DFT results

amorphous Ru50Zr50 was studied in DFT-r2SCAN (remark: not checked against measurements; a learned potential made the glass), where its density equals 8.82 g/cm³ and its rough bulk modulus equals 170 GPa.
Within DFT-r2SCAN, a defect pair of a carbon interstitial and aluminum at a substitutional site (C$_{\mathrm{i}}$–Al$_{\mathrm{C}}$) in cubic diamond (C) (in its lowest form at each charge) (remark: the spin is unsure) is found to have a lowest principal value of the elastic dipole (positive if it expands the crystal) (charge -1, Fermi level at the valence band top) of 39.2 eV, a middle principal value of the elastic dipole (positive if it expands the crystal) (charge -1, Fermi level at the valence band top) of 45.5 eV and a highest principal value of the elastic dipole (positive if it expands the crystal) (charge -1, Fermi level at the valence band top) of 92.3 eV.